First-principles data

NiAu5Sn6 [R-3] by DFT-PBEsol => V/N 21.5 Å3/atom